formula & symmetry & case & theory & calculated band gap [eV] & lab value \\
\hline
KNaGeF6 & F-43m & (110) surface, 8.8 Å film & revPBE+D3(BJ) & 5.31 & - \\
Si2N2O & Cmc21 & (010) surface, 8.3 Å film & DFT (PBE) & 3.04 & - \\
monoclinic Mg₂Cd₂HgTe₅ & C2, #5 & - & WC & 0.93 & - \\
trigonal ZrSSe & P3̄m1, #164 & two-dimensional (2D) nanosheet, 2-layer & PBE0@PBE & 2.18 & ZrSSe (P-3m1): band gap = 1.46 eV (single crystal, n-type, approximate) \\
Li2TaNbO6 & R3 & - & RPBE & 3.60 & - \\
hexagonal RhCo & P6̄m2, #187 & (112̄0) surface, 7.9 Å thick layer & vdW-DF-cx & 0.00 & - \\
cubic Al₃InSb₄ & P4̄3m, #215 & - & r2SCAN meta-GGA & 1.19 & - \\
rhombohedral BaCO₃ & R3m, #160 & (112̄0) surface, 10.8 Å thick layer & HSE06@PBE & 5.55 & - \\
tetragonal ZrCrRu₂ & P4/mmm, #123 & (110) surface, 8.9 Å thick layer & DFT (PBE) & 0.00 & - \\
orthorhombic Nb₃BC & Pmc2₁, #26 & - & optB88-vdW & 0.00 & - \\
trigonal Ga₂SeS & P3̄m1, #164 & two-dimensional (2D) nanosheet, 2-layer & HSE06@PBE & 2.65 & - \\
orthorhombic RuIrPtNiAl₄ & Pmmm, #47 & - & DFT (PBE) & 0.00 & - \\